{"formula": "RbNpVCl6", "sg": "P-31c, trigonal", "xc": "r²SCAN+U+rVV10", "nearest-neighbour bond length d(V–Cl) [Å]": 2.51, "nearest-neighbour bond length d(Np–Cl) [Å]": 2.74, "nearest-neighbour bond length d(Rb–Cl) [Å]": 3.23}